When an O atom (bonded to 2 In and 1 Zn; 3.56 Å from the defect) at interstitial H (charge -1; as a hydroxyl; nearest metals Ga at 2.4 Å, Ga at 2.5 Å, Zn at 2.5 Å, Zn at 2.7 Å and In at 2.9 Å) in low-density non-crystalline InGaZnO4 (mass density 5.53 g/cm³) is calculated with LAK on r2SCAN geometries (remark: such values missed their lab check; a learned potential made the glass; metals trap two of the electrons, and in HSE06 such forms are almost never as stable as charge +1; includes a lasting rearrangement of the glass), the ¹⁷O quadrupole coupling constant (C_Q) is 4.48 MHz.